| crystal | space group | method | interband ε2 (0.5 eV) | interband ε2 (0.75 eV) | interband ε2 (1 eV) | interband ε2 (1.25 eV) | interband ε2 (1.5 eV) | interband ε2 (2 eV) |
|---|---|---|---|---|---|---|---|---|
| Y$_{3}$Cu$_{4}$B$_{4}$C$_{3}$ | No. 139 | r2SCAN | 30 | 29 | 12 | 12 | 13 | 11 |